First-principles data

Within r²SCAN + Landauer transport, fcc Cu Σ5 (310)[001] symmetric tilt grain boundary with Ru segregant (Cu-site substitution, solute areal density 2.47 nm⁻²) (remark: this method missed its lab check on pure metals' clean boundaries; what a magnetic solute adds depends strongly on the functional; the functionals differ on the solute's moment; may not be converged) is found to have a spin-up specific resistance of 0.498 fΩ m² and a specific resistance for spin-down electrons of 1.16 fΩ m².